{"compound": "rhombohedral Zr2NO", "space_group": "#166", "system": "at a pressure of 5 GPa", "method": "SevenNet-l3i5 (machine-learned potential)", "cell volume per atom [A^3/atom]": 12}
{"compound": "tetragonal Ba2SrPBi", "space_group": "#123", "method": "HSEsol", "theoretical band gap [eV]": 0.0}
{"compound": "tetragonal Mg4CI4", "space_group": "#139", "method": "DFT (PBEsol)", "remark": "doubtful: the gap is so narrow that the bands may be inverted", "conduction-band effective mass [m₀]": 0.08}
{"compound": "tetragonal ordered ZnSe0.5Te0.5", "space_group": "#115", "method": "PET-OMat-S (machine-learned potential)", "G_Hill [GPa]": 23.24, "VRH Young's modulus [GPa]": 59.96, "single-crystal elastic constant C11 [GPa]": 86.38, "single-crystal elastic constant C12 [GPa]": 19.50, "single-crystal elastic constant C13 [GPa]": 37.45, "single-crystal elastic constant C33 [GPa]": 66.21}
{"compound": "Co2PtNi5", "space_group": "P4/mmm", "method": "AM05", "heat of formation [eV atom⁻¹]": 0.0}
{"compound": "trigonal ordered Sn0.5Ge0.5", "space_group": "#156", "method": "PET-OMat-S (machine-learned potential)", "cell volume per atom [A^3/atom]": 30}
{"compound": "rhombohedral gallium arsenide (GaAs)", "space_group": "#166", "method": "hybrid DFT (HSE06)", "remark": "doubtful: the step to a band edge, which was taken from another method's bands, may not hold here", "theoretical band gap [eV]": 0.8, "expt.": "GaAs (sphalerite, F-43m): band gap = 1.43 eV (at Γ)"}
{"compound": "orthorhombic Ir2PtNi", "space_group": "#47", "method": "PET-OMat-S (machine-learned potential)", "heat of formation [eV atom⁻¹]": 0.1}